Calculated properties

According to DFT-r2SCAN, Pd2AgSb in Fm-3m has a real part of the dielectric constant at a wavelength of 633 nm of 0.65 and an ε_2 at 633 nm of 6.6.
At the r2SCAN+rVV10 level, Ba2CuAuP2 in #187 shows a real part of the dielectric constant at a wavelength of 633 nm of 15 and an ε_2 at 633 nm of 11.
At the DFT-r2SCAN level, NiRu2Ir3 in #11 shows a real part of the dielectric constant at a wavelength of 633 nm of -28 and an ε_2 at 633 nm of 44.
At the DFT-r2SCAN level, Mg5PdAu2In2 in #127 shows a real part of the dielectric constant at a wavelength of 633 nm of -26 and an ε_2 at 633 nm of 15.
At the DFT-r2SCAN level, La2Pd9Al16 in Immm shows a real part of the dielectric constant at a wavelength of 633 nm of -4.3 and an ε_2 at 633 nm of 17.
According to DFT-r2SCAN, Zr3Ni8Zn in #160 has a real part of the dielectric constant at a wavelength of 633 nm of -6.6 and an ε_2 at 633 nm of 24.
According to DFT-r2SCAN, Nb2PdS5 in #12 has a real part of the dielectric constant at a wavelength of 633 nm of 9.8 and an ε_2 at 633 nm of 5.9.
According to DFT-r2SCAN, ThCr2Si2-type PuCo2Si2 has a real part of the dielectric constant at a wavelength of 633 nm of 0.11 and an ε_2 at 633 nm of 21.
At the DFT-r2SCAN level, V6CrCo in Pm-3 shows a real part of the dielectric constant at a wavelength of 633 nm of -10 and an ε_2 at 633 nm of 39.
According to DFT-r2SCAN, Hf3Ag5 in #123 has a real part of the dielectric constant at a wavelength of 633 nm of -6.6 and an ε_2 at 633 nm of 26.
According to DFT-r2SCAN, ordered PdIn0.25Al0.75 in #146 has a real part of the dielectric constant at a wavelength of 633 nm of -3.6 and an ε_2 at 633 nm of 17.
According to DFT-r2SCAN, RhPd4Cu5 in P4/mmm has a real part of the dielectric constant at a wavelength of 633 nm of -8.2 and an ε_2 at 633 nm of 21.